Computed values

Formula; Space group; Case; Method; Theoretical smallest direct gap [eV]
CuSiSbS; R3m; on the lattice of CuSiAsS; HISS; 2.059
Be2CdZnTe4; P3m1; -; PBEsol+U; 1.402